Computed values

HfMnGe [P-62m] | vdW-DF-cx | average DOS within approximately ±0.2 eV of the Fermi level 0.927 states/eV per atom | degree of spin polarisation around EF -22.79 % | highest spin magnetic moment among all atomic sites 2.239 μ_B
Cu2Al3 [P-3m1] | GGA-PBEsol | average DOS within approximately ±0.2 eV of the Fermi level 0.260 states/eV per atom
ordered SrCuSi0.5Ge0.5 [Pmm2], -2% biaxial strain parallel to (001) | GGA-PBE | average DOS within approximately ±0.2 eV of the Fermi level 0.594 states/eV per atom
W3ZrSi5 [Cm] | optB88-vdW | average DOS within approximately ±0.2 eV of the Fermi level 0.373 states/eV per atom
La2TiRuO6 [P4/mmm] | SCAN | average DOS within approximately ±0.2 eV of the Fermi level 0.257 states/eV per atom
SnReS3Se [P3m1], +2.4% [0001] uniaxial strain | LDA | average DOS within approximately ±0.2 eV of the Fermi level 0.522 states/eV per atom
VO2 [I41/amd] | RPBE | average DOS within approximately ±0.2 eV of the Fermi level 0.660 states/eV per atom | degree of spin polarisation around EF 99.91 % | highest spin magnetic moment among all atomic sites 1.083 μ_B
NiMoSi [P-62m], under 3 GPa | GGA-PBE | average DOS within approximately ±0.2 eV of the Fermi level 0.913 states/eV per atom
ZrTe2, two-dimensional (2D) nanosheet | GGA-PBEsol | average DOS within approximately ±0.2 eV of the Fermi level 0.331 states/eV per atom
CdI2-type PtSe2, -1% biaxial strain parallel to (0001) | MS2 | average DOS within approximately ±0.2 eV of the Fermi level 0.183 states/eV per atom | average Fermi velocity 4.431 10⁵ m/s
ordered TiTe1.5S0.5, two-dimensional (2D) nanosheet | GGA-PBEsol | average DOS within approximately ±0.2 eV of the Fermi level 0.649 states/eV per atom
bcc Cs | LDA | average DOS within approximately ±0.2 eV of the Fermi level 1.280 states/eV per atom | average Fermi velocity 5.283 10⁵ m/s
ordered W0.5Mo0.5N [P-3m1], +2% (0001) biaxial strain, out-of-plane dimension fixed | WC | average DOS within approximately ±0.2 eV of the Fermi level 0.447 states/eV per atom | average Fermi velocity 7.143 10⁵ m/s
β′-TaRu, +2% (110) biaxial strain, out-of-plane dimension fixed | GGA-PBE | average DOS within approximately ±0.2 eV of the Fermi level 1.022 states/eV per atom | average Fermi velocity 4.808 10⁵ m/s | strain energy 21.91 meV per atom | mean in-plane normal stress in the tension-positive convention 10.14 GPa
VMoS2Se2 [P-6m2], +0.8% biaxial strain parallel to (0001) | PBE+D3(BJ) | average DOS within approximately ±0.2 eV of the Fermi level 0.224 states/eV per atom | degree of spin polarisation around EF -12.87 % | highest spin magnetic moment among all atomic sites 0.820 μ_B | strain energy 1.486 meV per atom | mean in-plane normal stress in the tension-positive convention 1.722 GPa
ordered K1.5Rb1.5Bi [P-6m2] | PBE+D3(BJ) | average DOS within approximately ±0.2 eV of the Fermi level 0.061 states/eV per atom
La2Ag4ZnGa [R-3m] | GGA-PBE | average DOS within approximately ±0.2 eV of the Fermi level 0.549 states/eV per atom
Ca2WReO6 [Fm-3m] | SCAN | average DOS within approximately ±0.2 eV of the Fermi level 0.296 states/eV per atom
Ag2Li3F5 [I4/mmm], at 1.5 GPa | GGA-PBEsol (remark: doubtful) | average DOS within approximately ±0.2 eV of the Fermi level 0.224 states/eV per atom
Ti4Si3Ge [P2/m] | SCAN | average DOS within approximately ±0.2 eV of the Fermi level 0.490 states/eV per atom
ordered Nb0.5Ta0.5 [Pm-3m] | WC | average DOS within approximately ±0.2 eV of the Fermi level 1.409 states/eV per atom | average Fermi velocity 5.702 10⁵ m/s
CoFe [Pm-3m] | WC | average DOS within approximately ±0.2 eV of the Fermi level 0.745 states/eV per atom | average Fermi velocity 3.390 10⁵ m/s | degree of spin polarisation around EF -61.99 % | highest spin magnetic moment among all atomic sites 2.708 μ_B [lab value: ordered moment = 2.9 μB (for Fe)]
ordered HgSe0.5Te0.5 [R-3m] | PW91 | average DOS within approximately ±0.2 eV of the Fermi level 0.572 states/eV per atom | average Fermi velocity 6.452 10⁵ m/s
Si3GeSn2 [Imm2], -2% biaxial strain parallel to (001) | GGA-PBE | average DOS within approximately ±0.2 eV of the Fermi level 0.151 states/eV per atom | strain energy 7.488 meV per atom | mean in-plane normal stress in the tension-positive convention -2.178 GPa